formula & space group & system & functional & result \\
\hline
MnF$_4$ & #113 & element: Li & r2SCAN+U & average binding energy E$_b$ of Li in the voids of the host lattice 5.72 eV atom⁻¹; average open-circuit voltage (OCV) for Li insertion 5.72 V; volume expansion upon Li insertion 12.2 %; lithium uptake in atoms per formula unit 0.5; energy above competing phases after full Li insertion 28 meV per atom \\
CoBeO$_3$ & #160 & - & r²SCAN & density ρ 4.38 g cm⁻³; decomposition energy (negative if stable) 135 meV per atom; cohesive energy per atom 5.14 eV atom⁻¹; N(E$_F$) 0.34 per eV per atom \\
ZnNa$_2$SiSe$_4$ & #5 & - & r²SCAN & formation enthalpy -0.94 eV atom⁻¹ \\
GaNiMg & #63 & - & r²SCAN & V/N 14.4 Å^3/atom \\
Ta$_2$MgB$_4$C & #194 & - & r²SCAN & V/N 9.8 Å^3/atom \\
Re$_2$NbZr & #225 & (311) facet & r²SCAN & surface energy σ 3.21 J/m^2 \\
ThIn & P213 & - & PBEsol & density ρ 10.04 g cm⁻³; N(E$_F$) 1.38 per eV per atom \\
Mn$_2$LaGe$_2$ & #139 & - & r²SCAN & V/N 19.8 Å^3/atom \\